{"compound": "rhombohedral cobalt aluminum chromium oxide Co3Al3Cr2O12", "space_group": "R3, #146", "method": "r²SCAN+U", "ΔE_f [eV atom⁻¹]": -2.29}